DFT results

crystal; symmetry; case; method; remark; result
fluorinated (-111) face of monoclinic-phase HfO2 carrying 18.3 fluorine atoms per square nanometer; -; "C atom (in CH3Al; bonded to 3 H and Al) of reacted AlHMe2 (split into CH3Al (on F) and CH4 (with no bond to the surface)), coverage 0.76 per nm²"; HSE06 ΔSCF on r²SCAN+rVV10 geometries; "not checked against measurements; the surface is metastable, as it has a lower form; other products may be lower"; core-level C 1s binding-energy shift (relative to C bonded to 3 H and Al in gaseous AlHMe2) 1.19 eV
interstitially incorporated O close to where the SiO2 film meets the 4H-SiC(11-20) substrate; -; 3.5 Å into the amorphous SiO2 from interface 1, bonded to 1 O + 1 Si at charge +1, bonded to 2 Si at charge -2; HSE06; "one site in one model; not converged with the cell's size; its depth differs with its charge; this method missed its lab check"; "trap energy E_T − E_V for the 0/-2 transition, with E_V of 4H-SiC 1.08 eV; (0/-2) level below E_C of 4H-SiC 2.06 eV; (0/-2) charge transition level above the a-SiO2 VBM 3.41 eV; E_C − E_t (0/-2, a-SiO2) 4.07 eV"
zinc telluride; No. 216; (111) surface plane, 21.2 Å slab, with a stepped cut in a cell of 8.65 × 8.65 Å at 60°; r2SCAN; "may depend on the slab's thickness; may be a surface state"; "lowest of the 2 distinct vacuum-referenced ionization energies 4.92 eV; ionization potential, higher of its 2 distinct values 5.76 eV"
HZO; No. 7; Al_{Hf}–Sr_{Hf} pair, polar orthorhombic phase, Hf and Zr in alternate (001) planes, charge -3, atom: O with 1 Al at 1.82 Å, 1 Zr at 2.00 Å and 1 Sr at 2.36 Å, 1.8 Å from the defect; r²SCAN ΔSCF; such values missed their lab check; "O 1s binding energy shift with respect to the corresponding site in the pristine bulk -0.85 eV; O 1s XPS chemical shift vs. the mean of all oxygen sites in the defect-free crystal -1.07 eV; initial-state component of the oxygen 1s XPS chemical shift, referenced to the same crystallographic site in the defect-free host -1.00 eV; screening contribution to the O 1s binding-energy shift with respect to the corresponding site in the pristine crystal 0.15 eV"
osmium; No. 194; vacancy-assisted Nb migration, on Os's site, paired with a vacancy of Os; RPBE on r²SCAN geometries; the same calculation in r2SCAN missed its lab check on differences between solutes; "Q with thermal equilibrium vacancies 5.88 eV; extrinsic diffusion activation energy (fixed vacancy concentration) 2.81 eV"
bare TiN(100); -; "surface Ti atom (bonded to 5 N, and to Si of the adsorbate; 0.1 Å below the adsorbate-free surface's top heavy atom) beside intact adsorbed SiCl2, coverage 0.86 per nm²"; r²SCAN ΔSCF on r²SCAN+rVV10 geometries; "its lab check passed, but had no case like this; its calibration, in a metal, may not carry over"; BE(Ti 2p3/2) relative to the Fermi edge with single-line experimental calibration 454.61 eV
half-OH, half-H terminated Si(100)-(2×1) surface (one of each per dimer, every OH on the same side of the row); -; etch step (*Si)2(*SiH)Si(OH) + HF(g) + HF(g) → (*Si)2SiF(OH) + *SiH2 + HF(g) (HF breaking the Si-Si dimer bond, with a second HF as the proton's relay), 1.18 nm² cell; HSE06-D3(BJ)//r²SCAN+rVV10; "not checked against measurements; the surface is metastable, as it has a lower form"; "joint adsorption energy of both molecules prior to reaction, with negative values for bound states -1.37 eV; reaction energy from the separated reactants to the separated products -1.25 eV; lowest reaction energy found among the sites, separated reactants to separated products -1.31 eV; reaction energy from the separated reactants to the adsorbed products, before desorption -1.73 eV; desorption energy of the volatile product 0.48 eV"
an extra Sr atom in hydrogenated amorphous silicon carbide (SiC:H) with 42% H; -; charge 0, mean over cells' lowest sites; PBEsol on r²SCAN geometries; "not checked against measurements; the glass is a bond-switching model"; "insertion energy relative to bulk Sr -0.20 eV; solution energy referenced to the isolated Sr atom -2.01 eV"
Al2SbAs; No. 115; Ni_{Al} center, an ordered alloy; r²SCAN+rVV10 with HSE06 band edges; this method missed its lab check on levels; "ZPL (e⁻ capture at q = 0) 0.78 eV; Franck-Condon shift d_FC for capture of an electron by a center of charge 0 0.17 eV; mean phonon energy E_ph for capture of an electron by the 0 charge state 32 meV; HR factor S, lower limit (e⁻ capture, charge state 0) 5.3; classical barrier for nonradiative electron capture in the 0 charge state 0.54 eV; 300 K emission peak width (FWHM) for capture of a CBM electron by the 0 charge state 0.23 eV"
TiAlN2; No. 141; migration of the Sb_{N}–V_{N} pair, an ordered alloy; optB86b-vdW on r²SCAN geometries; "not checked against measurements; activation energies built on it missed their lab check"; "E_m in the (001) plane 3.45 eV; upper bound on the barrier to 3D long-range migration, E_m 3.64 eV; peak energy of the highest impurity–vacancy exchange step, measured from the most strongly bound impurity–vacancy pair 2.43 eV"
molybdenum monocarbide; No. 187; F_{i} center, another low site, F takes a site of C and pushes that atom out, F next to 6 Mo and 3 C, host C displaced off the lattice sites, 0.43 Å from the nearest ideal C site; r2SCAN; -; "shortest F-Mo interatomic distance 2.03 Å; shortest F-C interatomic distance 2.26 Å"
cobalt monosilicide; No. 198; S diffusing interstitially, under 1 bar of S2, as if the solution stayed dilute and no compound formed; PBEsol + harmonic transition-state theory on rescaled r²SCAN geometries and vibrations; "not checked against measurements; the small cell strains the interstitial, raising its energy; the small cell strains the saddle, raising its energy"; "base-10 logarithm of the permeability in atoms per meter per second at 100 °C -66.7; base-10 logarithm of the permeability in atoms per meter per second at 400 °C -29.7; base-10 logarithm of the permeability in atoms per meter per second at 800 °C -12.5"
bond scission in SiI3OCH3* to give CH3O* and SiI3* on ZrSi2(021) with Si termination (axis convention c < a < b); -; -; rev-vdW-DF2; not checked against measurements; ΔE of reaction with adsorbates at infinite separation -1.45 eV
GaN(0001), with three Cl for every four top Ga atoms; -; reaction Ga* + Cl* + H2O(g) → Ga(OH)* + HCl(g) at a top Ga atom (originally bonded to 3 N and 2 Cl), 1.05 nm² cell; rev-vdW-DF2//r²SCAN+rVV10; "not checked against measurements; the polar slab has an unscreened field"; reaction energy ΔE for taking up the ligand 0.17 eV
dissociation of adsorbed HI into adsorbed H and I on Mo(110) with 1.7 preadsorbed C6H6 per nm²; -; 1.75 nm² cell; harmonic transition-state theory on optB88-vdW//rev-vdW-DF2; "the same calculation in rev-vdW-DF2 missed its lab check on clean surfaces' barriers; any barrier to entering the layer is left out"; log10 of the unblocked reaction probability per gas-surface encounter at 300 °C (no blocking by the layer) 0.0
a-In-Zn-O (cation ratio In:Zn = 1:5); -; "Zn atom (with a share of the trapped electrons; neighbours O at 1.97, 2.03 and 2.10 Å; nearest metal Zn at 2.56 Å; 1.56 Å from the defect) at an O vacancy (charge 0; the missing O was bonded to 4 Zn; nearest metals Zn at 1.6 Å, Zn at 1.7 Å, Zn at 1.8 Å, Zn at 2.5 Å and In at 3.0 Å)"; LAK ΔSCF on r²SCAN geometries; "not checked against measurements; a learned potential made the glass; it may ionize in a larger cell"; Zn 2p XPS binding energy shift vs. the mean over Zn atoms in the defect-free film 0.00 eV